Compound & Space group & Functional & Hole effective mass mh* harmonically averaged over directions [m_0] \\
\hline
Cd7ZnS8 & P3m1 & DFT (PBEsol) & 0.340 \\